DFT results

At the GW (G0W0@r2SCAN) level, tetragonal B2CS [No. 122] shows a computed energy band gap of 2.5 eV.
At the r2SCAN meta-GGA level, a (21-30)-oriented D019 Ni3Sn surface (spin polarization neglected) shows an electron work function of 4.3 eV.
According to G0W0@r2SCAN, 4H-CSi [No. 186] (start: r²SCAN, carriers: electrons) has a G0W0 electron effective mass along the lightest direction of 0.32 mₑ, a G0W0 electron effective mass along the heaviest direction of 0.36 mₑ, an assured DOS mass m_d* for electrons from G₀W₀ of 0.73 mₑ, a N_v*K* (electrons, G_0W_0) of 3 and an assured G₀W₀ conduction-band complexity factor of 3.
At the r2SCAN meta-GGA level, tetragonal BeMgP4Sn2 [No. 82] shows a ρ of 3.67 g/cc, an E_compound − E_competing phases of 29 meV atom⁻¹ and an E_coh of 3.52 eV atom⁻¹.
According to r2SCAN+rVV10, a (100)-oriented orthorhombic AlGeP surface [No. 44] has a valence band maximum below the vacuum level of 5.0 eV.
At the r2SCAN+rVV10 level, a (10-10)-oriented hexagonal Ce5Si3 surface [No. 193] shows an E_surf of 1.1 J m⁻².
According to r2SCAN meta-GGA, orthorhombic Co2Hf4In5 [No. 55] has a B_0 of 107 GPa.
According to r2SCAN+rVV10, a (103)-oriented tetragonal GaInMgTe4 surface [No. 82] has an E_surf of 0.5 J m⁻².